First-principles data

formula; space group; theory; result
YLa2CaAs4; P2/m; r²SCAN+rVV10; "interband imaginary permittivity ε″ at 3 eV 4.9; interband imaginary permittivity ε″ at 5 eV 8.3"
OsY2Li; Fm-3m; r2SCAN; "interband imaginary permittivity ε″ at 3 eV 6.8; interband imaginary permittivity ε″ at 5 eV 11"
Ce2WMoN6; P21/c; r2SCAN; "interband imaginary permittivity ε″ at 3 eV 11; interband imaginary permittivity ε″ at 5 eV 7.1"
CuTi2; I4/mmm; r2SCAN; "interband imaginary permittivity ε″ at 0.5 eV 52; interband imaginary permittivity ε″ at 0.75 eV 49; interband imaginary permittivity ε″ at 1 eV 36; interband imaginary permittivity ε″ at 1.25 eV 37; interband imaginary permittivity ε″ at 1.5 eV 31; interband imaginary permittivity ε″ at 2 eV 29"
Mn2EuP2; P-3m1; r2SCAN; "interband imaginary permittivity ε″ at 0.5 eV 11; interband imaginary permittivity ε″ at 0.75 eV 6.0; interband imaginary permittivity ε″ at 1 eV 8.1; interband imaginary permittivity ε″ at 1.25 eV 6.1; interband imaginary permittivity ε″ at 1.5 eV 5.6; interband imaginary permittivity ε″ at 2 eV 8.3"
Ga2PtPd3La2; P3m1; r2SCAN; "interband imaginary permittivity ε″ at 0.5 eV 99; interband imaginary permittivity ε″ at 0.75 eV 43; interband imaginary permittivity ε″ at 1 eV 25; interband imaginary permittivity ε″ at 1.25 eV 14; interband imaginary permittivity ε″ at 1.5 eV 10; interband imaginary permittivity ε″ at 2 eV 8.3"
Pd3CaP; P4/nmm; r2SCAN; "interband imaginary permittivity ε″ at 0.5 eV 29; interband imaginary permittivity ε″ at 0.75 eV 26; interband imaginary permittivity ε″ at 1 eV 29; interband imaginary permittivity ε″ at 1.25 eV 23; interband imaginary permittivity ε″ at 1.5 eV 23; interband imaginary permittivity ε″ at 2 eV 18"
CrNi9Zn2; P4/mmm; r2SCAN; "interband imaginary permittivity ε″ at 3 eV 12; interband imaginary permittivity ε″ at 5 eV 5.7"